Relaxed structures from a DFT study of these cases:
- In on Si's site with added H near the interface of pseudomorphic Si0.75Ge0.25 on Si(001)
- In on Si's site near the interface of pseudomorphic Si0.75Ge0.25 on Si(001)

They can include metastable forms and reference structures, such as a clean host or a free molecule. Learned potentials proposed many of the starting structures, and made any amorphous part.

A periodic cell (Ge30InSi209, charge -1), relaxed in HSE06:
240
Lattice="12.174 0 0 0 12.174 0 0 0 32.9198" pbc="T T T"
Si 7.912 0.601 0.679
Si 11.563 1.856 0.684
Si 3.037 3.032 0.704
Si 6.678 4.29 0.683
Ge 10.343 5.478 0.707
Si 1.829 6.681 0.701
Si 5.469 7.926 0.701
Ge 9.12 9.135 0.708
Ge 0.63 10.307 0.684
Si 4.271 11.564 0.708
Si 6.106 6.111 2.05
Ge 0.012 0.026 2.079
Si 3.662 1.215 2.069
Ge 7.31 2.446 2.076
Si 10.971 3.636 2.095
Si 2.406 4.85 2.054
Si 9.75 7.31 2.115
Si 1.229 8.474 2.099
Si 4.855 9.737 2.081
Si 8.466 10.981 2.077
Ge 4.248 5.496 3.434
Si 7.91 6.712 3.432
Si 1.869 0.608 3.454
Si 5.468 1.797 3.454
Si 9.167 3.037 3.466
Si 0.603 4.276 3.452
Si 11.581 7.894 3.469
Si 3.037 9.129 3.455
Si 6.668 10.353 3.454
Ge 10.299 11.572 3.485
Si 6.087 0.003 4.828
Si 3.609 7.319 4.837
Si 7.293 8.517 4.785
Si 10.964 9.711 4.814
Si 2.461 10.967 4.806
Si 9.725 1.254 4.879
Ge 1.218 2.432 4.856
Ge 4.87 3.625 4.875
Ge 8.535 4.881 4.85
Si 0.005 6.077 4.85
Si 7.891 0.656 6.201
Si 10.387 5.466 6.249
Si 1.82 6.681 6.221
Ge 5.478 7.884 6.203
Ge 9.134 9.078 6.199
Ge 0.607 10.374 6.204
Si 4.255 11.604 6.178
Si 11.545 1.822 6.254
Si 3.03 3.05 6.283
Si 6.71 4.253 6.261
Si -0.001 0.03 7.64
Si 3.649 1.206 7.594
Si 7.306 2.439 7.614
Si 10.979 3.643 7.618
Si 2.434 4.88 7.626
Si 6.08 6.051 7.623
Si 9.716 7.244 7.621
Si 1.187 8.505 7.56
Ge 4.878 9.79 7.595
Ge 8.548 10.997 7.589
Si 5.461 1.835 8.948
Si 1.832 0.637 8.985
Si 9.154 3.019 8.966
Si 0.616 4.271 9.002
Si 4.265 5.448 8.993
Si 7.9 6.643 8.978
Ge 11.553 7.911 9.004
Ge 2.976 9.155 8.972
Si 6.726 10.378 8.972
Si 10.379 11.571 9.022
Si 4.863 3.612 10.347
Si 8.504 4.81 10.32
Ge 7.318 8.535 10.343
Ge 6.118 0.031 10.373
Si 9.732 1.206 10.365
Si 1.257 2.46 10.363
Si 0.026 6.075 10.397
Ge 3.644 7.3 10.379
Si 10.952 9.757 10.417
Si 2.375 10.997 10.369
Ge 11.589 1.794 11.746
Si 6.723 4.128 11.652
Ge 10.308 5.501 11.739
Si 5.47 7.98 11.712
Si 7.965 0.588 11.795
Si 3.042 3.084 11.763
Si 1.817 6.681 11.797
Si 9.141 9.133 11.784
Si 0.612 10.346 11.769
Ge 4.208 11.62 11.768
Si 7.32 2.41 13.107
Si 1.274 8.54 13.126
Si 3.595 1.274 13.15
Ge 10.921 3.645 13.182
Si 2.403 4.866 13.173
In 6.1 6.042 13.172
Si 9.738 7.337 13.168
Ge 4.883 9.755 13.165
Si 8.544 10.94 13.156
Si 0.011 12.133 13.166
Si 1.825 0.575 14.524
Ge 5.467 1.841 14.528
Si 9.059 3.074 14.54
Si 0.607 4.247 14.521
Ge 11.596 7.96 14.508
Si 10.356 11.553 14.524
Si 4.136 5.438 14.631
Si 8.027 6.743 14.632
Si 3.048 9.108 14.555
Si 6.74 10.353 14.555
Ge 9.71 1.225 15.911
Ge 1.225 2.419 15.927
Si 8.542 4.89 15.947
Ge 0.019 6.074 15.939
Si 3.627 7.295 15.945
Si 7.343 8.544 15.942
Si 10.951 9.773 15.933
Si 2.436 10.939 15.903
Si 6.084 12.154 15.92
Si 4.839 3.664 15.961
Si 7.874 0.598 17.31
Si 11.552 1.828 17.323
Si 3.067 3.024 17.337
Si 6.692 4.28 17.279
Si 10.344 5.45 17.33
Si 1.844 6.717 17.343
Si 5.487 7.914 17.266
Si 9.139 9.159 17.312
Si 0.611 10.36 17.284
Si 4.254 11.551 17.276
Si 7.294 2.448 18.646
Si 6.087 6.098 18.648
Si 4.868 9.73 18.64
Si 3.653 1.19 18.67
Si 10.966 3.647 18.69
Si 2.444 4.867 18.671
Si 9.739 7.309 18.653
Si 1.203 8.54 18.671
Si 8.521 10.969 18.678
Si 12.173 12.173 18.662
Si 1.824 0.599 20.027
Si 5.48 1.824 20.017
Si 9.121 3.041 20.02
Si 0.621 4.259 20.034
Si 4.27 5.481 20.02
Si 7.911 6.703 20.012
Si 11.555 7.92 20.024
Si 3.044 9.135 20.014
Si 6.687 10.345 20.015
Si 10.348 11.573 20.029
Si 6.088 -0.001 21.376
Si 9.738 1.223 21.385
Si 1.224 2.431 21.385
Si 4.872 3.652 21.376
Si 8.518 4.874 21.372
Si 0 6.091 21.379
Si 3.651 7.307 21.374
Si 7.299 8.523 21.377
Si 10.947 9.742 21.385
Si 2.434 10.952 21.385
Si 7.913 0.605 22.738
Si 11.566 1.83 22.74
Si 3.048 3.044 22.739
Si 6.697 4.261 22.735
Si 10.345 5.479 22.733
Si 1.826 6.7 22.736
Si 5.475 7.914 22.735
Si 9.122 9.132 22.74
Si 0.605 10.345 22.74
Si 4.261 11.569 22.737
Si 12.172 0.001 24.096
Si 3.654 1.219 24.097
Si 7.305 2.434 24.093
Si 10.956 3.656 24.096
Si 2.434 4.872 24.093
Si 6.085 6.087 24.093
Si 9.736 7.304 24.094
Si 1.215 8.522 24.098
Si 4.869 9.741 24.094
Si 8.519 10.957 24.101
Si 1.825 0.613 25.453
Si 5.479 1.826 25.453
Si 9.13 3.042 25.453
Si 0.608 4.265 25.454
Si 4.26 5.479 25.451
Si 7.912 6.693 25.452
Si 11.562 7.912 25.455
Si 3.042 9.134 25.452
Si 6.692 10.347 25.456
Si 10.347 11.567 25.457
Si 6.084 0 26.814
Si 9.738 1.219 26.816
Si 1.216 2.439 26.812
Si 4.869 3.652 26.809
Si 8.518 4.866 26.812
Si 12.171 6.088 26.815
Si 3.651 7.306 26.807
Si 7.305 8.52 26.811
Si 10.956 9.739 26.813
Si 2.434 10.961 26.81
Si 7.909 0.608 28.171
Si 11.566 1.831 28.173
Si 3.044 3.046 28.169
Si 6.691 4.258 28.171
Si 10.343 5.474 28.17
Si 1.827 6.7 28.168
Si 5.478 7.91 28.164
Si 9.129 9.132 28.171
Si 0.611 10.35 28.168
Si 4.258 11.568 28.173
Si 0.004 0.002 29.527
Si 3.651 1.223 29.532
Si 7.297 2.432 29.532
Si 10.954 3.653 29.537
Si 2.436 4.874 29.526
Si 6.077 6.084 29.526
Si 9.732 7.301 29.524
Si 1.222 8.526 29.527
Si 4.872 9.735 29.52
Si 8.521 10.959 29.531
Si 1.827 0.61 30.891
Si 5.472 1.828 30.899
Si 9.122 3.04 30.889
Si 0.615 4.265 30.887
Si 4.255 5.481 30.895
Si 7.901 6.697 30.879
Si 11.563 7.909 30.872
Si 3.054 9.125 30.885
Si 6.691 10.349 30.884
Si 10.351 11.574 30.882
Si 1.219 2.438 32.249
Si 8.493 4.867 32.232
Si 0.019 6.098 32.238
Si 7.273 8.515 32.237
Si 10.953 9.735 32.214
Si 2.475 10.96 32.234
Si 9.741 1.219 32.254
Si 4.855 3.655 32.259
Si 3.649 7.304 32.262
Si 6.085 12.171 32.252

A periodic cell (Ge30InSi209, net moment 1 μB), relaxed in HSE06:
240
Lattice="12.174 0 0 0 12.174 0 0 0 32.9198" pbc="T T T"
Si 7.914 0.596 0.677
Si 11.564 1.851 0.682
Si 3.039 3.026 0.702
Si 6.679 4.284 0.682
Ge 10.344 5.471 0.705
Si 1.83 6.677 0.698
Si 5.469 7.921 0.698
Ge 9.12 9.13 0.704
Ge 0.631 10.302 0.679
Si 4.272 11.559 0.705
Si 2.407 4.844 2.05
Si 6.107 6.105 2.046
Ge 0.014 0.02 2.074
Si 3.664 1.208 2.067
Ge 7.312 2.439 2.074
Si 10.971 3.628 2.094
Si 9.751 7.305 2.111
Si 1.23 8.47 2.094
Si 4.856 9.732 2.077
Si 8.469 10.975 2.075
Si 1.871 0.6 3.45
Si 0.605 4.268 3.447
Ge 4.249 5.489 3.429
Si 7.912 6.705 3.428
Si 3.038 9.123 3.45
Si 6.67 10.346 3.449
Si 5.47 1.79 3.451
Si 9.168 3.026 3.465
Si 11.582 7.888 3.464
Ge 10.304 11.566 3.481
Ge 1.219 2.424 4.85
Ge 8.537 4.873 4.846
Si 0.006 6.07 4.842
Si 3.609 7.311 4.831
Si 7.296 8.511 4.778
Si 10.97 9.704 4.81
Si 2.463 10.958 4.804
Si 6.09 12.168 4.826
Si 9.727 1.242 4.88
Ge 4.871 3.617 4.87
Si 7.89 0.644 6.201
Si 10.39 5.457 6.24
Si 1.819 6.672 6.212
Ge 5.48 7.875 6.192
Ge 9.137 9.073 6.189
Ge 0.611 10.368 6.204
Si 4.257 11.596 6.174
Si 11.549 1.813 6.25
Si 3.03 3.039 6.275
Si 6.711 4.243 6.254
Si 0.002 0.022 7.639
Si 3.648 1.195 7.591
Si 7.309 2.429 7.611
Si 10.983 3.636 7.612
Si 2.428 4.869 7.615
Si 6.082 6.043 7.614
Si 9.725 7.24 7.608
Si 1.189 8.491 7.558
Ge 4.884 9.776 7.591
Ge 8.553 10.982 7.59
Si 5.462 1.824 8.94
Si 1.835 0.628 8.984
Si 9.159 3.013 8.957
Si 0.617 4.262 8.998
Si 4.263 5.433 8.972
Si 7.908 6.635 8.958
Ge 11.551 7.907 9.001
Ge 2.98 9.153 8.965
Si 6.723 10.371 8.973
Si 10.38 11.57 9.021
Si 4.853 3.6 10.338
Si 8.518 4.812 10.307
Ge 7.345 8.514 10.347
Ge 6.123 0.022 10.379
Si 9.735 1.208 10.363
Si 1.256 2.451 10.361
Si 0.022 6.069 10.39
Ge 3.63 7.266 10.376
Si 10.956 9.757 10.412
Si 2.375 10.982 10.374
Si 6.718 4.152 11.612
Ge 11.588 1.795 11.747
Ge 10.308 5.507 11.74
Si 5.453 8.009 11.667
Si 7.961 0.616 11.792
Si 3.043 3.065 11.76
Si 1.804 6.671 11.8
Si 9.149 9.152 11.789
Si 0.609 10.343 11.774
Ge 4.215 11.599 11.761
Si 7.31 2.443 13.116
Si 1.271 8.536 13.129
Si 3.598 1.254 13.159
Ge 10.921 3.648 13.181
Si 2.394 4.851 13.17
In 6.106 6.027 13.203
Si 9.749 7.349 13.167
Ge 4.893 9.729 13.204
Si 8.543 10.962 13.16
Si 0.01 12.134 13.168
Si 1.821 0.576 14.529
Ge 5.463 1.85 14.529
Si 9.058 3.088 14.542
Si 0.6 4.249 14.527
Ge 11.598 7.966 14.518
Si 10.356 11.563 14.528
Si 4.109 5.459 14.628
Si 8.034 6.775 14.632
Si 3.033 9.108 14.568
Si 6.752 10.365 14.566
Ge 9.709 1.234 15.914
Ge 1.223 2.423 15.931
Si 8.536 4.901 15.947
Ge 0.018 6.077 15.945
Si 10.95 9.781 15.938
Si 2.433 10.947 15.912
Si 6.083 12.165 15.927
Si 4.842 3.678 15.959
Si 3.618 7.305 15.963
Si 7.346 8.559 15.96
Si 7.875 0.608 17.315
Si 11.549 1.836 17.326
Si 3.063 3.039 17.335
Si 6.69 4.293 17.282
Si 10.34 5.463 17.331
Si 5.485 7.922 17.274
Si 9.144 9.169 17.324
Si 0.607 10.367 17.292
Si 4.253 11.56 17.28
Si 1.836 6.723 17.355
Si 7.293 2.457 18.649
Si 4.867 9.739 18.646
Si 12.17 0.007 18.667
Si 3.654 1.202 18.669
Si 10.961 3.655 18.691
Si 2.441 4.873 18.679
Si 6.085 6.106 18.655
Si 9.74 7.316 18.662
Si 1.199 8.548 18.679
Si 8.521 10.978 18.684
Si 1.824 0.61 20.026
Si 5.479 1.832 20.019
Si 9.12 3.049 20.023
Si 0.616 4.266 20.037
Si 4.268 5.488 20.026
Si 7.91 6.71 20.017
Si 11.554 7.926 20.032
Si 3.042 9.143 20.019
Si 6.687 10.352 20.019
Si 10.348 11.581 20.035
Si 6.087 0.006 21.378
Si 9.737 1.23 21.389
Si 1.222 2.437 21.388
Si 4.871 3.658 21.38
Si 8.517 4.88 21.376
Si 0 6.097 21.385
Si 3.65 7.314 21.379
Si 7.298 8.529 21.381
Si 10.946 9.749 21.39
Si 2.434 10.961 21.386
Si 7.912 0.61 22.741
Si 11.565 1.835 22.743
Si 3.047 3.05 22.741
Si 6.696 4.265 22.738
Si 10.345 5.483 22.736
Si 1.826 6.704 22.74
Si 5.474 7.919 22.739
Si 9.122 9.137 22.744
Si 0.605 10.352 22.741
Si 4.261 11.574 22.739
Si 12.171 0.005 24.098
Si 3.652 1.224 24.099
Si 7.304 2.438 24.096
Si 10.956 3.66 24.099
Si 2.434 4.876 24.096
Si 6.085 6.091 24.095
Si 9.736 7.307 24.096
Si 1.215 8.527 24.1
Si 4.868 9.746 24.095
Si 8.518 10.961 24.104
Si 1.824 0.615 25.455
Si 5.479 1.828 25.455
Si 9.13 3.044 25.455
Si 0.608 4.268 25.456
Si 4.26 5.481 25.453
Si 7.912 6.696 25.454
Si 11.562 7.915 25.455
Si 3.042 9.137 25.453
Si 6.691 10.35 25.458
Si 10.347 11.569 25.458
Si 6.083 0.002 26.814
Si 9.738 1.22 26.817
Si 1.216 2.441 26.814
Si 4.868 3.654 26.81
Si 8.518 4.867 26.813
Si 12.171 6.09 26.816
Si 3.651 7.308 26.808
Si 7.305 8.521 26.811
Si 10.956 9.741 26.814
Si 2.434 10.962 26.811
Si 7.909 0.608 28.171
Si 11.566 1.83 28.174
Si 3.045 3.046 28.17
Si 6.691 4.257 28.171
Si 10.344 5.474 28.17
Si 1.827 6.7 28.168
Si 5.478 7.91 28.164
Si 9.129 9.132 28.171
Si 0.61 10.35 28.168
Si 4.257 11.568 28.173
Si 0.005 0.001 29.526
Si 3.651 1.222 29.532
Si 7.297 2.431 29.532
Si 10.955 3.653 29.536
Si 2.437 4.873 29.525
Si 6.078 6.083 29.526
Si 9.732 7.299 29.523
Si 1.221 8.525 29.527
Si 4.872 9.735 29.52
Si 8.52 10.958 29.53
Si 1.828 0.608 30.889
Si 5.473 1.825 30.898
Si 9.123 3.037 30.888
Si 0.616 4.262 30.886
Si 4.256 5.478 30.894
Si 7.901 6.694 30.878
Si 11.564 7.905 30.871
Si 3.055 9.123 30.884
Si 6.691 10.347 30.883
Si 10.351 11.571 30.88
Si 1.22 2.435 32.247
Si 8.493 4.863 32.231
Si 0.019 6.094 32.237
Si 7.273 8.511 32.235
Si 10.953 9.732 32.211
Si 2.476 10.958 32.232
Si 6.086 12.168 32.25
Si 9.742 1.215 32.252
Si 4.856 3.651 32.258
Si 3.65 7.301 32.26

A periodic cell (Ge30InSi209, charge +1), relaxed in HSE06:
240
Lattice="12.174 0 0 0 12.174 0 0 0 32.9198" pbc="T T T"
Si 7.912 0.593 0.672
Si 11.562 1.849 0.678
Si 3.038 3.024 0.699
Si 6.678 4.281 0.679
Ge 10.341 5.468 0.702
Si 1.829 6.675 0.695
Si 5.467 7.919 0.696
Ge 9.118 9.127 0.7
Ge 0.629 10.3 0.675
Si 4.271 11.557 0.701
Si 2.405 4.841 2.046
Si 6.105 6.102 2.043
Ge 0.012 0.017 2.069
Si 3.662 1.205 2.063
Ge 7.31 2.436 2.071
Si 10.969 3.624 2.091
Si 9.749 7.302 2.107
Si 1.227 8.468 2.09
Si 4.854 9.73 2.074
Si 8.466 10.972 2.07
Si 1.868 0.598 3.444
Si 5.468 1.787 3.446
Si 0.603 4.265 3.441
Ge 4.247 5.487 3.424
Si 7.91 6.701 3.423
Si 3.034 9.121 3.445
Si 6.667 10.344 3.443
Si 9.165 3.022 3.461
Si 11.579 7.885 3.457
Ge 10.3 11.565 3.473
Ge 1.217 2.419 4.845
Ge 8.536 4.87 4.841
Si 0.003 6.067 4.835
Si 3.605 7.309 4.826
Si 7.294 8.509 4.773
Si 10.968 9.703 4.803
Si 2.46 10.956 4.801
Si 6.089 12.165 4.823
Si 9.726 1.237 4.878
Ge 4.869 3.614 4.865
Si 7.887 0.639 6.198
Si 11.548 1.81 6.245
Si 6.709 4.241 6.247
Si 10.389 5.454 6.233
Si 1.814 6.67 6.204
Ge 5.477 7.872 6.183
Ge 9.135 9.072 6.181
Ge 0.605 10.369 6.196
Si 4.254 11.597 6.168
Si 3.028 3.036 6.268
Si -0.001 0.018 7.638
Si 3.648 1.193 7.592
Si 7.309 2.427 7.61
Si 10.984 3.634 7.607
Si 2.424 4.865 7.608
Si 6.08 6.041 7.609
Si 9.725 7.239 7.601
Si 1.181 8.488 7.551
Ge 4.881 9.772 7.587
Ge 8.552 10.976 7.591
Si 5.462 1.825 8.936
Si 9.161 3.011 8.949
Si 7.906 6.638 8.947
Ge 2.968 9.159 8.949
Si 1.833 0.626 8.98
Si 0.616 4.26 8.994
Si 4.257 5.433 8.96
Ge 11.545 7.907 8.997
Si 6.715 10.371 8.969
Si 10.376 11.569 9.02
Si 4.852 3.606 10.341
Si 8.525 4.816 10.302
Ge 6.122 0.022 10.384
Si 9.735 1.211 10.364
Si 1.257 2.448 10.361
Si 0.02 6.066 10.386
Ge 3.618 7.267 10.364
Ge 7.344 8.507 10.354
Si 10.952 9.755 10.414
Si 2.371 10.976 10.377
Si 6.723 4.163 11.6
Si 5.434 8.005 11.648
Ge 11.589 1.797 11.747
Ge 10.308 5.511 11.74
Si 7.959 0.629 11.79
Si 3.045 3.058 11.758
Si 1.798 6.671 11.796
Si 9.143 9.157 11.791
Si 0.603 10.342 11.775
Ge 4.214 11.588 11.757
Si 7.31 2.46 13.127
Si 1.268 8.533 13.133
Si 3.601 1.245 13.167
Ge 10.925 3.652 13.183
Si 2.397 4.849 13.169
In 6.111 6.035 13.213
Si 9.748 7.35 13.173
Ge 4.895 9.712 13.217
Si 8.542 10.97 13.166
Si 0.01 12.135 13.172
Si 1.82 0.577 14.532
Ge 5.464 1.852 14.531
Si 9.065 3.093 14.547
Si 0.602 4.253 14.53
Ge 11.596 7.967 14.524
Si 10.357 11.565 14.53
Si 4.105 5.47 14.629
Si 8.037 6.766 14.64
Si 3.027 9.11 14.572
Si 6.754 10.363 14.568
Ge 9.714 1.236 15.921
Ge 1.228 2.426 15.936
Si 10.95 9.782 15.945
Si 2.432 10.949 15.92
Si 6.084 12.165 15.932
Si 4.852 3.685 15.96
Si 8.548 4.899 15.964
Ge 0.022 6.079 15.953
Si 3.618 7.309 15.975
Si 7.347 8.556 15.968
Si 7.877 0.61 17.317
Si 11.553 1.84 17.331
Si 3.067 3.048 17.335
Si 6.695 4.296 17.289
Si 10.347 5.465 17.343
Si 5.487 7.925 17.28
Si 9.145 9.169 17.329
Si 0.607 10.369 17.297
Si 4.254 11.562 17.284
Si 1.835 6.726 17.364
Si -0.001 0.01 18.672
Si 3.659 1.208 18.67
Si 7.296 2.458 18.655
Si 10.968 3.656 18.699
Si 2.445 4.876 18.686
Si 6.088 6.108 18.662
Si 9.743 7.319 18.67
Si 1.2 8.552 18.687
Si 4.868 9.742 18.652
Si 8.523 10.98 18.688
Si 1.827 0.615 20.027
Si 5.481 1.835 20.023
Si 9.123 3.051 20.027
Si 0.62 4.268 20.044
Si 4.271 5.49 20.031
Si 7.914 6.711 20.023
Si 11.557 7.928 20.039
Si 3.045 9.145 20.024
Si 6.689 10.354 20.023
Si 10.35 11.583 20.038
Si 6.089 0.008 21.381
Si 9.739 1.231 21.392
Si 1.226 2.439 21.392
Si 4.874 3.66 21.385
Si 8.52 4.881 21.381
Si 0.003 6.099 21.39
Si 3.652 7.316 21.383
Si 7.301 8.531 21.385
Si 10.949 9.752 21.394
Si 2.437 10.965 21.387
Si 7.914 0.612 22.743
Si 11.568 1.836 22.745
Si 3.05 3.051 22.745
Si 6.699 4.266 22.742
Si 10.348 5.485 22.74
Si 1.829 6.706 22.744
Si 5.477 7.921 22.742
Si 9.124 9.139 22.747
Si 0.609 10.355 22.743
Si 4.263 11.577 22.741
Si -0.001 0.007 24.1
Si 3.655 1.225 24.101
Si 7.306 2.438 24.098
Si 10.958 3.661 24.101
Si 2.436 4.877 24.099
Si 6.087 6.092 24.097
Si 9.738 7.309 24.098
Si 1.217 8.529 24.101
Si 4.87 9.747 24.097
Si 8.519 10.963 24.105
Si 1.826 0.616 25.456
Si 5.481 1.829 25.457
Si 9.132 3.044 25.456
Si 0.61 4.268 25.457
Si 4.262 5.482 25.455
Si 7.914 6.696 25.455
Si 11.564 7.917 25.456
Si 3.044 9.138 25.455
Si 6.693 10.351 25.459
Si 10.349 11.57 25.459
Si 6.084 0.002 26.815
Si 9.739 1.22 26.818
Si 1.217 2.441 26.814
Si 4.869 3.654 26.811
Si 8.518 4.867 26.813
Si 12.172 6.091 26.816
Si 3.651 7.309 26.808
Si 7.305 8.522 26.812
Si 10.956 9.741 26.814
Si 2.434 10.963 26.812
Si 7.91 0.608 28.171
Si 11.567 1.83 28.174
Si 3.046 3.046 28.17
Si 6.692 4.257 28.171
Si 10.345 5.473 28.169
Si 1.828 6.7 28.168
Si 5.479 7.91 28.164
Si 9.13 9.131 28.171
Si 0.611 10.349 28.168
Si 4.258 11.568 28.173
Si 0.004 0.001 29.525
Si 3.651 1.221 29.531
Si 7.297 2.43 29.53
Si 10.954 3.652 29.535
Si 2.436 4.873 29.525
Si 6.077 6.082 29.524
Si 9.731 7.298 29.523
Si 1.221 8.524 29.526
Si 4.871 9.734 29.519
Si 8.52 10.957 29.529
Si 1.827 0.607 30.888
Si 5.473 1.824 30.896
Si 9.123 3.035 30.886
Si 0.616 4.261 30.884
Si 4.256 5.476 30.893
Si 7.901 6.692 30.877
Si 11.563 7.903 30.87
Si 3.054 9.121 30.883
Si 6.69 10.345 30.881
Si 10.351 11.57 30.878
Si 9.741 1.213 32.249
Si 1.219 2.433 32.245
Si 8.491 4.861 32.229
Si 0.018 6.092 32.235
Si 7.271 8.509 32.232
Si 10.95 9.73 32.209
Si 2.474 10.956 32.229
Si 6.085 12.166 32.247
Si 4.855 3.649 32.255
Si 3.648 7.299 32.258
